## Co at the Σ17 (410)[001] symmetric tilt grain boundary in fcc Cu, substitutional solute on the Cu site, 1.26 atoms nm⁻²
PBEsol + Landauer transport results
remark: the same calculation in r2SCAN missed its lab check on pure metals' clean boundaries; the functionals differ widely on the added resistance; what a magnetic solute adds depends strongly on the functional; may not be converged
RA of the spin-up channel alone: 0.269 fΩ m²
spin-down RA product: 0.630 fΩ m²